Computed values

DFT (PBEsol) run on Au3Cu2 [R-3m] finished: K0 = 168 GPa